First-principles data

monoclinic ZrO2 [P21/c], F on O's site next to Ti on Zr's site, charge 0, spin 1/2, on the O site with 3 Zr at a mean 2.09 Å, about C1 symmetry, nucleus: O with 1 Ti at 2.08 Å and 3 Zr at 2.14 to 2.24 Å, 2.08 Å from the atom with the most spin by HSE06 hybrid DFT → ¹⁷O Fermi contact term 1.85 MHz, electron–nuclear dipolar coupling constant T for ¹⁷O (A∥ = A$_{iso}$ + 2T) -3.15 MHz, integrated spin magnetization in the atom's Voronoi volume 0.019 electrons, spin-up minus spin-down p occupation in the atom's PAW sphere 0.004 electrons
alpha-aluminum oxide, hafnium–vacancy defect pair (HfAl–VO), charge -2, spin 1/2, about C1 symmetry, nucleus: O with 3 Al at 1.83 to 1.99 Å and 1 Hf at 2.11 Å, 2.11 Å from the atom with the most spin by r²SCAN on HSE06 geometries (remark: in a test radical the isotropic part was over 25% off the all-electron value) → ¹⁷O Fermi contact term -16.6 MHz, electron–nuclear dipolar coupling constant T for ¹⁷O (A∥ = A$_{iso}$ + 2T) -6.61 MHz
monoclinic HfO2 [P21/c], Nb on Hf's site next to interstitial F, charge -2, spin 1, about C1 symmetry, nucleus: O with 2 Hf at 2.00 to 2.01 Å and 1 Nb at 2.09 Å, 2.09 Å from the atom with the most spin by r²SCAN on HSE06 geometries (remark: in a test radical the isotropic part was over 25% off the all-electron value) → ¹⁷O Fermi contact term -0.17 MHz, electron–nuclear dipolar coupling constant T for ¹⁷O (A∥ = A$_{iso}$ + 2T) 1.18 MHz
rutile titania, gallium–vacancy defect pair (GaTi–VO), charge +2, spin 1/2, about C1 symmetry, nucleus: O with 3 Ti at 1.90 to 2.01 Å, 2.77 Å from the atom with the most spin, mean of 2 alike by PBEsol on HSE06 geometries → ¹⁷O Fermi contact term -3.48 MHz, electron–nuclear dipolar coupling constant T for ¹⁷O (A∥ = A$_{iso}$ + 2T) -5.28 MHz, ¹⁷O quadrupole coupling constant 0.97 MHz, integrated spin magnetization in the atom's Voronoi volume 0.033 electrons
β-gallium(III) oxide [#12], silver-for-gallium substitution (AgGa), charge -1, spin 1/2, on the Ga site with 6 O at a mean 2.00 Å, about C1 symmetry, nucleus: O with 2 Ga at 1.81 to 1.90 Å and 1 Ag at 2.15 Å, 2.15 Å from the atom with the most spin by HSE06 hybrid DFT → ¹⁷O Fermi contact term -46.3 MHz, electron–nuclear dipolar coupling constant T for ¹⁷O (A∥ = A$_{iso}$ + 2T) -20.8 MHz, ¹⁷O quadrupole coupling constant 4.77 MHz, η$_Q$ 0.64, integrated spin magnetization in the atom's Voronoi volume 0.120 electrons, s-orbital spin population in the atom's PAW sphere 0.006 electrons
HZO [#7], magnesium–vacancy defect pair (MgHf–VO), polar orthorhombic phase, Hf and Zr in alternate (001) planes, charge +1, spin 1/2, on the O site with 2 Hf and 1 Zr at a mean 2.11 Å, about C1 symmetry, nucleus: O with 2 Zr at 2.15 to 2.26 Å and 1 Mg at 2.21 Å, with the most spin by r²SCAN on HSE06 geometries (remark: this charge is never the stable one; in a test radical the isotropic part was over 25% off the all-electron value) → ¹⁷O Fermi contact term -91.2 MHz, electron–nuclear dipolar coupling constant T for ¹⁷O (A∥ = A$_{iso}$ + 2T) -114 MHz
rutile stannic oxide [#136], sulfur-for-oxygen substitution (SO), charge +1, spin 1/2, about C2v symmetry, nucleus: O with 3 Sn at 2.06 to 2.08 Å, 2.98 Å from the atom with the most spin, mean of 4 alike by HSE06 hybrid DFT (remark: this charge is never the stable one) → ¹⁷O Fermi contact term -5.99 MHz, electron–nuclear dipolar coupling constant T for ¹⁷O (A∥ = A$_{iso}$ + 2T) -5.29 MHz, ¹⁷O quadrupole coupling constant 6.35 MHz, η$_Q$ 0.19, integrated spin magnetization in the atom's Voronoi volume 0.030 electrons, s-orbital spin population in the atom's PAW sphere 0.001 electrons
tetragonal STO, osmium-for-titanium substitution (OsTi), charge +3, spin 1/2, about C1 symmetry, nucleus: O with 2 Ti at 1.89 to 2.02 Å and 4 Sr at 2.74 to 2.78 Å, 4.35 Å from the atom with the most spin by DD-PBE0 on HSE06 geometries (remark: some of the distortion may be the host's own) → ¹⁷O Fermi contact term -1.14 MHz, electron–nuclear dipolar coupling constant T for ¹⁷O (A∥ = A$_{iso}$ + 2T) -1.31 MHz, ¹⁷O quadrupole coupling constant -0.86 MHz, integrated spin magnetization in the atom's Voronoi volume 0.007 electrons
zircon-type hafnium orthosilicate, vanadium-for-hafnium substitution, charge -1, spin 1, about Cs symmetry, nucleus: O with 1 Si at 1.62 Å, 1 V at 2.10 Å and 1 Hf at 2.22 Å, 2.1 Å from the atom with the most spin, mean of 2 alike by DD-PBE0 on HSE06 geometries → ¹⁷O Fermi contact term 3.25 MHz, electron–nuclear dipolar coupling constant T for ¹⁷O (A∥ = A$_{iso}$ + 2T) -0.91 MHz, integrated spin magnetization in the atom's Voronoi volume 0.010 electrons
C-type yttria, hafnium–oxygen defect pair (Hf$_{Y}$–O$_{i}$), charge 0, spin 1/2, on the Y site with 6 O at a mean 2.28 Å, about C1 symmetry, nucleus: O with 1 Hf at 2.14 Å and 3 Y at 2.22 to 2.34 Å, 2.51 Å from the atom with the most spin by r²SCAN on HSE06 geometries (remark: this charge is never the stable one; in a test radical the isotropic part was over 25% off the all-electron value) → ¹⁷O Fermi contact term -4.72 MHz, electron–nuclear dipolar coupling constant T for ¹⁷O (A∥ = A$_{iso}$ + 2T) -4.35 MHz
hexagonal germania, sulfur-for-oxygen substitution (SO), charge +1, spin 1/2, about C1 symmetry, nucleus: O with 2 Ge at 1.74 to 1.75 Å, 3.39 Å from the atom with the most spin by DD-PBE0 on HSE06 geometries (remark: a lower, rearranged state exists) → ¹⁷O Fermi contact term -4.70 MHz, electron–nuclear dipolar coupling constant T for ¹⁷O (A∥ = A$_{iso}$ + 2T) -1.67 MHz, ¹⁷O quadrupole coupling constant -7.47 MHz, integrated spin magnetization in the atom's Voronoi volume 0.012 electrons
quartz (silicon dioxide) [#154], magnesium–magnesium defect pair (MgSi–MgSi), charge -1, spin 1/2, about C1 symmetry, nucleus: O with 1 O at 1.32 Å and 1 Mg at 2.25 Å, part of the defect and with the most spin by HSE06 hybrid DFT → ¹⁷O Fermi contact term -51.5 MHz, electron–nuclear dipolar coupling constant T for ¹⁷O (A∥ = A$_{iso}$ + 2T) -119 MHz, ¹⁷O quadrupole coupling constant 18.9 MHz, η$_Q$ 0.64, integrated spin magnetization in the atom's Voronoi volume 0.685 electrons, s-orbital spin population in the atom's PAW sphere 0.011 electrons
cubic indium(III) oxide, nitrogen–titanium defect pair (NO–TiIn), charge +1, spin 1/2, on the In site with 6 O at a mean 2.19 Å, about C1 symmetry, nucleus: O with 3 In at 2.12 to 2.25 Å and 1 Ti at 2.14 Å, 2.58 Å from the atom with the most spin by r²SCAN on HSE06 geometries (remark: this charge is never the stable one; in a test radical the isotropic part was over 25% off the all-electron value) → ¹⁷O Fermi contact term -34.8 MHz, electron–nuclear dipolar coupling constant T for ¹⁷O (A∥ = A$_{iso}$ + 2T) -16.8 MHz
periclase (magnesia), fluorine–vacancy defect pair (FO–VMg), charge +1, spin 1, about Cs symmetry, nucleus: O with 5 Mg at 2.12 to 2.23 Å, with the most spin by DD-PBE0 on HSE06 geometries (remark: HSE06, which gave the structure, may spread the hole too far) → ¹⁷O Fermi contact term -26.0 MHz, electron–nuclear dipolar coupling constant T for ¹⁷O (A∥ = A$_{iso}$ + 2T) -61.3 MHz, ¹⁷O quadrupole coupling constant -15.6 MHz, integrated spin magnetization in the atom's Voronoi volume 0.835 electrons